DFT results

With r2SCAN meta-GGA, we obtain for orthorhombic Pca2_1 Hf0.5Zr0.5O2 with Al and Y on 3.12% and 3.12% of the cation sites and compensating V_O on 1.56% of the O sites (zero pressure, single Hf15Zr15AlYO63 SQS realization, uniform (no nucleation or domain walls) switching via Pbcm with through-plane O displacement past the cations) (remark: the same calculation in r2SCAN+rVV10 missed its lab check; real films switch at far lower fields) an intrinsic coercive field from the path's steepest slope (forward) of 14.8 MV/cm and an intrinsic coercive field from the path's steepest slope (backward) of 14.4 MV/cm.
Calculations on the reaction C5H7O2* + H2 → Hacac + H* at a full inhibitor layer of acetylacetone (enol) (bound by Hacac + OH* → C5H7O2* + H2O; 3.3 per nm²) on a-HfO2 (6.7 OH/nm²) (1.19 nm² supercell, gas pressure 10 Pa) with transition-state theory on optB88-vdW//r2SCAN+rVV10 (remark: r2SCAN+rVV10 missed its lab check on layers' densities and losses; a lower path may exist; no saddle was found; one patch of a glass that a learned potential made) yield a log10 of the reaction probability per collision (250 °C) of -20.9.
With r2SCAN meta-GGA, we obtain for nitrogen incorporated in place of oxygen in an amorphous InGaZnO4 network quenched at 3 kelvin per picosecond (in place of an O atom that had three In nearest neighbors at 2.06, 2.09 and 2.10 Å) (remark: a learned potential made the glass; not checked against measurements, and a related check on crystals missed; the RPA puts such levels lower in energy; one site in one model) a transition level below conduction band (+1/-1) of 0.61 eV.
Calculations on the reaction Zr* + 4 F* + 4 Zn(C2H5)2(g) → Zr vacancy + Zr(C2H5)4(g) + 4 ZnF(C2H5)(g) at a top Zr atom (originally bonded to already come out onto the surface, 6.4 Å from its site, and has 6 F) on fluorinated monoclinic ZrO2(-111), with 18.0 F per nm² (in a rebuilt form of the surface, 1.33 nm² cell) with RPBE//r2SCAN+rVV10 (remark: r2SCAN+rVV10 missed its lab check on which materials etch; the surface has many rebuilt forms, and lower ones may exist; the surface is metastable, as it has a lower form) yield an overall reaction energy per atom removed of 6.12 eV.